First-principles data

Ba<sub>2</sub>Cu<sub>2</sub>O<sub>3</sub>, (100)-oriented film, around 13 Å in thickness, indices relative to the ordered structure's axes, outermost Ba exchanged for Ca | HSE06 hybrid DFT | theoretical E<sub>g</sub> (direct) 3.067 eV
orthorhombic SrPdAuGa<sub>2</sub> (space group Cmme, no. 67), Pd<sub>Ga</sub><sup>0</sup> center (4-fold site), 30-atom supercell, referenced to the pure elements | HSE06 hybrid DFT (remark: doubtful: it includes the strain energy of another functional's geometry) | formation energy E<sub>f</sub> -0.08 eV